{"formula": "reaction Ta(CH3)3Cl2* + AlCl3* → Ta(CH3)3Cl* + AlCl4* on the Al-terminated Al3Ta(110) surface", "xc": "RPBE//rev-vdW-DF2", "remark": "this method puts whole depositions too far uphill; an adsorbed state has a lower form, perhaps behind a barrier", "reaction energy with each species adsorbed separately [eV]": -0.70}
{"formula": "tetragonal P42/nmc phase of HfO2 with W substituting on 6.25% of the cation sublattice, charge-balanced by vacancies on 3.12% of the cation sites", "case": "stress-free, one quasi-random Hf29W2O64 cell", "xc": "DFT (PBEsol)", "remark": "not checked against measurements; the tetragonal cell is distorted, and is tetragonal only on average", "calculated energy gap (counting any defect levels) [eV]": 2.8}
{"formula": "amorphous indium gallium zinc oxide with an atomic ratio of In:Ga:Zn = 3:1:1", "case": "Ga atom (bonded to 5 O; to 4 O without the defect; 3.65 Å from the defect) at an O vacancy (charge +2; the missing O was bonded to 1 In and 2 Ga; nearest metals Ga at 2.0 Å, In at 2.1 Å, Ga at 2.3 Å, Zn at 2.7 Å and In at 3.4 Å)", "xc": "DFT (r2SCAN)", "remark": "such values missed their lab check; a learned potential made the glass", "⁷¹Ga C_Q [MHz]": 16.8, "quadrupolar asymmetry": 0.58}
{"formula": "amorphous indium gallium oxide with an atomic In:Ga ratio of 1:5", "case": "Ga atom (bonded to 4 O; 3.87 Å from the defect) at an O vacancy (charge +2; the missing O was bonded to 1 In and 2 Ga; nearest metals Ga at 2.0 Å, In at 2.4 Å, Ga at 2.5 Å, Ga at 3.4 Å and Ga at 3.7 Å)", "xc": "DFT (r2SCAN)", "remark": "not checked against measurements; a learned potential made the glass; the structure isn't a minimum in HSE06; includes a lasting rearrangement of the glass; without the cell's charged background, about 0.2 eV higher per unit of positive charge; with the core hole its sign may differ", "initial-state Ga 1s binding energy relative to the average for gallium in the defect-free film [eV]": -0.34, "initial-state contribution to the Ga 1s binding energy shift, referenced to the same atom with no defect present [eV]": -0.43}